Computed values

formula	space group	system	experimental value	theory	remark	result
MgZn2-type Cu$_2$Cd	-	-	a = 4.96, c = 7.99 Å (MgZn2 type (C14))	DFT-PBE	-	unit-cell parameter a 5.078 Å; unit-cell parameter c 8.040 Å
tetragonal Cu$_2$As(001) surface	P4/nmm, No. 129	5.9 Å film	-	DFT-PBE	doubtful	surface energy γ 0.56 J m⁻²
trigonal ScGaN$_2$	P3m1, No. 156	-	-	DFT-r2SCAN	-	average high-frequency dielectric constant 5.925
Si2CGe	P3m1	(11-20) surface, 3.5 Å film	-	DFT-PBE	-	mean distance to the closest neighbouring atom 1.933 Å; z$_{max}$ − z$_{min}$ of the slab's atomic positions 2.874 Å; minimum nearest-neighbour distance 1.778 Å
B1 tantalum monocarbide(110) surface	-	11.1 Å film	TaC (phase not stated): mean surface energy 1.29 J/m² (1373 K)	DFT-PBE	-	surface energy γ 3.25 J m⁻²
rhombohedral Hf$_3$Ge$_3$N$_8$	R3, No. 146	carbon replacing nitrogen (next to 3 Hf), 12.5% C	-	DFT-PBE	-	unit-cell parameter a 10.32 Å; unit-cell parameter c 6.340 Å; doped-site bond distance d$_{avg}$, averaged over the 3 nearest neighbours 2.069 Å; volume change per atom 2.207 %
Ga2AsP	Cm	(010) surface, 11.7 Å film	-	DFT (LDA)	-	VBM depth below vacuum 5.39 eV
orthorhombic PbSnO$_3$ (lead metastannate)	Cmcm, No. 63	neutral missing oxygen atom (site 2 of 2), 30-atom cell, from the pure elements	-	r2SCAN+rVV10	doubtful: it includes the strain energy of another functional's geometry	formation energy E$_f$ 4.50 eV
AgGaSeTe	P3m1	-	-	DFT-PBE	-	computed bandgap 0.00 eV
monoclinic Te$_2$Se(100) surface	C2, No. 5	10.8 Å film	-	DFT-PBEsol	-	E$_{vac}$ − E$_{CBM}$ 4.16 eV
orthorhombic Na$_2$S$_3$ (sodium trisulfide)	Cmc2$_1$, No. 36	-	-	DFT-PBEsol	-	unit-cell parameter a 6.822 Å; lattice constant b 9.013 Å; unit-cell parameter c 6.675 Å; ρ 2.301 g/cm³; mean distance to the closest neighbouring atom 2.416 Å; average distance d$_{avg}$ from Na to the 8 nearest atoms 2.990 Å
orthorhombic LaSb$_2$ (lanthanum diantimonide)	Cmce, No. 64	-	-	DFT-PBEsol	doubtful	electronic DOS in a window of about ±0.4 eV centered on the Fermi energy 0.386 states/eV per atom